DFT results

With PET-MAD-S 1.6 (machine-learned potential), we obtain for In3Ga2P2Bi3 in C2 a shear modulus (VRH average) of 24.82 GPa, an E_VRH of 62.98 GPa, a ν_VRH of 0.269, a polycrystalline longitudinal sound velocity of 3.490 km s⁻¹, a shear sound speed (polycrystalline) of 1.963 km s⁻¹ and a θ_D^el of 208.7 K.

With r2SCAN, we obtain for Ti₂TaAl₉ in Fmmm an electronic density of states near the Fermi level (within about 0.4 eV) of 0.327 states/eV per atom.

With HSE06, we obtain for CrFe₂Pd₂ in I4/mmm a calculated band gap E_g of 0.00 eV.

Calculations on Mg₂Pd₃Zn in P4/mmm with MACE-MPA-0 (machine-learned potential) (remark: doubtful: it relaxed to a cell whose proportions differ from the given one's by over 8%) yield a K_0 of 98 GPa.

With r2SCAN+rVV10, we obtain for CdPbSSe in P6̄m2 a formation energy per atom of -0.66 eV/atom.

With PBEsol, we obtain for gamma-tellurium dioxide (+3% shear, axes [010] and [001]) an elastic strain energy of 2.039 meV atom⁻¹ and a shear stress σ_s of 1.435 GPa.

Calculations on Ga₃BP₄ in R3m with PET-OMat-S (machine-learned potential) yield a softest optical mode frequency at q = 0 (negative if unstable) of 67.82 cm^-1, a Tr(κ_L)/3 at 300 K of 19.17 W/(m K), a lattice thermal conductivity perpendicular to the c axis at 300 K of 19.35 W/(m K), a lattice thermal conductivity κ_L along c at 300 K of 18.83 W/(m K) and a lattice thermal conductivity (κ_xx + κ_yy + κ_zz)/3 at 300 K with one isotope per element of 19.87 W/(m K).

Calculations on NaTaN₂ in R3̄m (under 7.5 GPa pressure) with LDA yield a calculated band gap E_g of 1.17 eV.

Calculations on V₄C₃O in Cmmm with HSE06 yield a V/N of 8.8 Å³/atom.

Calculations on HfPdSi in Pnma with r2SCAN (remark: without LO-TO splitting) yield an ω_max(Γ) of 365 cm^-1.

With PBEsol+D3, we obtain for Na₂LiAg₃C₆ in R32 (+2.25% [112̄0] uniaxial strain) a V/N of 18.7 Å³/atom.

Calculations on RbTlHfF₆ in P312 (constrained to the CsTlHfF₆ lattice) with HSE06 yield a calculated direct band gap of 6.430 eV.

With r2SCAN, we obtain for K4InI3Br2 in C2/m (+3% uniaxial strain along [010]) a V/N of 42.0 Å³/atom.

Calculations on CdZnAl₂In₂O₈ in Cm with PBEsol (remark: doubtful) yield a static dielectric constant ε_0 of 12.9.

Calculations on Ag₂ZnSnSTe₃ in Cm with PBEsol yield a softest optical mode frequency at q = 0 (negative if unstable) of 32.25 cm^-1.

Calculations on AgAl4Si in I41/amd with PBEsol yield an electrical resistivity at 300 K of 21.9 μΩ-cm.

With PET-OMAD-S (machine-learned potential), we obtain for MgPd₂Zn₃ in P6/mmm a formation energy per atom of -0.45 eV/atom.

Calculations on Ti₃C₂Sn MAX phase in P6₃/mmc with LDA yield an electronic density of states near the Fermi level (within about 0.4 eV) of 0.327 states/eV per atom.

In experiments on TiCoSb (F-43m), the thermal conductivity is 8.07 W/(m K) (half-Heusler, 300 K, lattice part, electronic part subtracted by Wiedemann-Franz law). Calculations on half-Heusler titanium cobalt antimonide in F4̄3m with PBEsol yield a softest optical mode frequency at q = 0 (negative if unstable) of 238.3 cm^-1, a Tr(κ_L)/3 at 300 K of 24.54 W/(m K) and a lattice thermal conductivity (κ_xx + κ_yy + κ_zz)/3 at 300 K with one isotope per element of 25.10 W/(m K).

With PBEsol, we obtain for SrMg₂NSb in P4/mmm a K_0 of 66 GPa.

Calculations on Nb₃C₂P in P6₃/mmc with HSE06 yield a softest optical mode frequency at q = 0 (negative if unstable) of 93.95 cm^-1.

With HSE06, we obtain for tetragonal iron disilicide a softest optical mode frequency at q = 0 (negative if unstable) of 231.5 cm^-1.

With MACE-MPA-0 (machine-learned potential), we obtain for VAu4 in I4/mmm (+3% biaxial strain in the (001) plane, other dimensions held) a softest optical mode frequency at q = 0 (negative if unstable) of 33.61 cm^-1.

With r2SCAN+D3(BJ), we obtain for LaAuSn in P6₃mc (biaxially strained by +1% in the (0001) plane) (remark: doubtful: the average over energy may be far from the value at the Fermi level itself, and can even change the other way) an electronic density of states near the Fermi level (within about 0.2 eV) of 0.208 states/eV per atom.